TaZrC2(10-11) surface (space group R-3m, No. 166), terminated by Zr over C and, on the other side, terminated by C over Ta / DFT (r2SCAN) / surface energy averaged over both terminations: 3.26 J/m2 / mean tensile surface stress τ (in-plane average): 0.6 N/m